With DD-RSH-CAM, we obtain for a Pt dopant on an In site in InAl3P4 (No. 215) (chemically ordered alloy) a distance from the Pt atom to its nearest neighbour, P (charge +2) of 2.32 Å, a displacement of the Pt atom from the lattice site (charge +2) of 0.06 Å, a distance from the Pt atom to its nearest neighbour, P (charge +1) of 2.33 Å, a displacement of the Pt atom from the lattice site (charge +1) of 0.14 Å, a distance from the Pt atom to its nearest neighbour, P (charge 0) of 2.37 Å and a displacement of the Pt atom from the lattice site (charge 0) of 0.01 Å.

With r2SCAN, we obtain for a Pt dopant on an Al site in GaAl3P4 (No. 215) (chemically ordered alloy) a distance from the Pt atom to its nearest neighbour, P (charge +2) of 2.32 Å, a displacement of the Pt atom from the lattice site (charge +2) of 0.03 Å, a distance from the Pt atom to its nearest neighbour, P (charge -2) of 2.35 Å and a displacement of the Pt atom from the lattice site (charge -2) of 0.01 Å.